Calculated properties

K₂Ca₆Si₄O₁₅ (No. 13) by r²SCAN -> mass density 3.17 g/cm³, ΔE vs. competing phases -5 meV per atom, atomisation energy per atom 5.95 eV atom⁻¹
NaInCl₂ (sodium indium chloride) (No. 166) by r²SCAN+rVV10 -> mass density 3.34 g/cm³, atomisation energy per atom 3.12 eV atom⁻¹
LaBO₃ (No. 63) by r²SCAN -> mass density 4.91 g/cm³, atomisation energy per atom 7.03 eV atom⁻¹ [observed: LaBO3 (high-temperature monoclinic, P21/m): density 5.12 g/cm³ (X-ray density)]
monoclinic ZnMoO₄ by r²SCAN -> mass density 5.72 g/cm³, ΔE vs. competing phases -26 meV per atom, atomisation energy per atom 5.06 eV atom⁻¹ [observed: ZnMoO4 (P-1): density 4.34 g/cm³]
Fe₂VO₅ (iron vanadium oxide) (No. 15) by r²SCAN+U -> mass density 4.90 g/cm³, ΔE vs. competing phases 30 meV per atom
Sr₃LaTiNb₃O₁₂ (No. 166) by r²SCAN -> mass density 5.91 g/cm³, ΔE vs. competing phases 60 meV per atom, atomisation energy per atom 6.55 eV atom⁻¹, density of states at the Fermi energy 0.29 per eV per atom
Hf₂AlSi₂ (hafnium aluminum silicide) (No. 71) by r²SCAN -> mass density 8.81 g/cm³, ΔE vs. competing phases 15 meV per atom, atomisation energy per atom 5.80 eV atom⁻¹, density of states at the Fermi energy 0.39 per eV per atom
Tl₂In₂Ga₂Te₉ (thallium indium gallium telluride) (No. 81) by r²SCAN -> mass density 6.27 g/cm³, ΔE vs. competing phases 32 meV per atom, atomisation energy per atom 2.70 eV atom⁻¹
Ga4Sb3As (I-42m) by r²SCAN -> mass density 5.49 g/cm³, ΔE vs. competing phases 15 meV per atom, atomisation energy per atom 3.01 eV atom⁻¹
MgMnS₂ (magnesium manganese sulfide) (No. 115) by r²SCAN -> mass density 2.70 g/cm³, ΔE vs. competing phases 21 meV per atom, atomisation energy per atom 4.09 eV atom⁻¹
TiVSiO₆ (No. 102) by r²SCAN+U -> mass density 4.42 g/cm³
TeSe₂ (No. 148) by r²SCAN -> mass density 5.35 g/cm³, ΔE vs. competing phases 24 meV per atom, atomisation energy per atom 2.43 eV atom⁻¹
Cu₃Au₃Nb₂Se₈ (copper gold niobium selenide) (No. 215) by r²SCAN -> mass density 6.61 g/cm³, ΔE vs. competing phases 20 meV per atom, atomisation energy per atom 3.95 eV atom⁻¹
Na₄Li₂GeSbS₂ (No. 132) by vdW-DF3-opt2 -> mass density 2.90 g/cm³, ΔE vs. competing phases 118 meV per atom, density of states at the Fermi energy 0.16 per eV per atom
Nb₄ZnGa₉ intermetallic (No. 65) by GGA-PBEsol -> mass density 7.57 g/cm³, ΔE vs. competing phases 72 meV per atom, density of states at the Fermi energy 0.42 per eV per atom
ScHf2TiN4 (Cmmm) by GGA-PBEsol -> mass density 9.70 g/cm³, ΔE vs. competing phases 19 meV per atom, density of states at the Fermi energy 0.34 per eV per atom
InTi5N4 (P-3m1) by r²SCAN -> mass density 5.98 g/cm³, atomisation energy per atom 6.11 eV atom⁻¹, density of states at the Fermi energy 0.426 per eV per atom
Ti₂NbVW₂Zn (No. 107) by r²SCAN -> mass density 10.17 g/cm³, atomisation energy per atom 5.49 eV atom⁻¹, density of states at the Fermi energy 1.01 per eV per atom
Hg₂Ta₃Se₆ (mercury tantalum selenide) (No. 164) by r²SCAN+rVV10 -> mass density 9.32 g/cm³, ΔE vs. competing phases 12 meV per atom, atomisation energy per atom 4.64 eV atom⁻¹, density of states at the Fermi energy 0.33 per eV per atom
Sc₃AlTe₆ (scandium aluminum telluride) (No. 146) by r²SCAN -> mass density 5.18 g/cm³, atomisation energy per atom 4.07 eV atom⁻¹
Sc₄Mo₅C₉ (scandium molybdenum carbide) (No. 187) by r²SCAN -> mass density 6.44 g/cm³, ΔE vs. competing phases 13 meV per atom, atomisation energy per atom 6.68 eV atom⁻¹, density of states at the Fermi energy 0.58 per eV per atom
RbMnP (rubidium manganese phosphide) (No. 129) by r²SCAN+rVV10 -> mass density 3.95 g/cm³, ΔE vs. competing phases -106 meV per atom, atomisation energy per atom 3.27 eV atom⁻¹
Ti₃BeB₅ (titanium beryllium boride) (No. 155) by r²SCAN -> mass density 4.30 g/cm³, ΔE vs. competing phases 25 meV per atom, atomisation energy per atom 6.35 eV atom⁻¹, density of states at the Fermi energy 0.22 per eV per atom
CuCo₂O₄ (copper cobalt oxide) (No. 141) by r²SCAN -> mass density 6.35 g/cm³, ΔE vs. competing phases -7 meV per atom, atomisation energy per atom 4.72 eV atom⁻¹